compound & symmetry & case & functional & remark & energy of formation [eV/atom] \\
\hline
Co₃NiAl₄ & #156 & - & HSE06 & doubtful: it includes the strain energy of another functional's geometry & -0.11 \\
Mg₃CuN & #221 & - & PBEsol & - & -0.32 \\
In₃GaSe₄ & #160 & - & r2SCAN-L & doubtful: it includes the strain energy of another functional's geometry & -0.62 \\
YSc₇N₈ & #166 & - & HSE06 & doubtful: it includes the strain energy of another functional's geometry & -2.07 \\
Cr2Fe & P-3m1 & - & PBEsol & - & 0.11 \\
Hf₃TaNi₄ & #123 & - & RPA@PBEsol & doubtful: it includes the strain energy of another functional's geometry & -0.31 \\
Sr₂CuFeO₃Se & #129 & - & PBEsol & - & -1.84 \\
Cs₄Ta₃NbO₁₂ & #229 & - & HSE06 & - & -2.42 \\
Pd₂InSn & #123 & - & r2SCAN & - & -0.28 \\
lithium zinc orthogermanate (Li₂ZnGeO₄) & #121 & - & PBEsol & - & -1.93 \\
epsilon-tricobalt nitride & - & spins ferromagnetic & LDA & doubtful: it includes the strain energy of another functional's geometry & -0.11 \\
CoPtPd₂Si₄ & #6 & - & LDA & - & -0.67 \\